First-principles data

According to r²SCAN+rVV10 with HSE06 band edges, P-3m1 Sc₂C (0001)/F-43m CdSe (110) (remark: this method failed a lab check: a barrier's change between two metals on one substrate) has a Schottky barrier height for electrons of -0.337 eV and a Schottky barrier height for holes of 1.73 eV. According to r²SCAN+rVV10, Pm-3m SmRh(100) on Fm-3m KI(100) has a minimum interfacial distance of 2.86 angstrom and an interfacial dipole energy of 1.77 eV.